triclinic CaBi4O8 [P-1] was studied in r2SCAN, where its electronic permittivity by r2SCAN equals 5.22.